DFT results

Crystal, System, Functional, Remark, Result
Nd-doped polar orthorhombic ZrO₂ (Pca2₁) with Nd on 6.25% of cation sites and charge-compensating vacancies on 1.56% of O sites, "(001) film with ε_xx = ε_yy = -2% in the film plane, one quasirandom Zr₃₀Nd₂O₆₃ supercell, monodomain, index 1 for the long axis, index 3 for the polarization direction relative to fluorite", PBEsol, not checked against measurements, "effective piezoelectric coefficient d33,f of a clamped film along the film normal -3.17 pm/V"
"ZrO₂:(Si,Ce) in the polar Pca2₁ phase, on 3.12% and 3.12% of cation sites respectively", "at zero stress, single quasirandom Zr₃₀SiCeO₆₄ supercell without domain walls, tensor axes: 1 long axis, 3 along P (P = 0 in fluorite)", PBEsol, not checked against measurements, "piezoelectric strain coefficient d33,f of a laterally clamped film, along c -4.78 pm/V"
"cerium-doped HfO₂ in the polar Pca2_1 phase, Ce on 12.5% of cation sites", "(001) film with ε_xx = ε_yy = -2% in the film plane, one quasirandom Hf₂₈Ce₄O₆₄ supercell, monodomain, index 1 for the long axis, index 3 for the polarization direction relative to fluorite", LDA, not checked against measurements, "effective piezoelectric coefficient d33,f of a clamped film along the film normal -2.26 pm/V"
wurtzite ZnO doped with 50% Ca on the cation sites, "fully relaxed, single Zn₂₄Ca₂₄O₄₈ SQS, single domain", r²SCAN, the same calculation in r2SCAN+rVV10 missed its lab check, "piezoelectric strain coefficient d33,f of a laterally clamped film, along c 25.66 pm/V"